Calculated properties

Ga₂GeSe [#122], Mg_Ga, at the defect's most favorable μ limit by r2SCAN with HSE06 band edges => defect formation energy at mid-gap 1.58 eV
Sc4GeS2 [Cmcm], dilute Ga solute by r2SCAN (remark: it replaces Ge; with a chemical potential of -2.45 eV for the replaced atom) => heat of solution with respect to the pure elemental solute -1.67 eV